Computed values

Compound	Symmetry	Theory	Bulk modulus B0 [GPa]
FePd6In	P4/mmm	PET-OMat-S (machine-learned potential)	146
HfRuB	P-62m	MACE-MPA-0 (machine-learned potential)	216
CsLuC2O6	#15	PBEsol	38
ordered AlTe0.25Se0.25S0.5	#156	LDA	33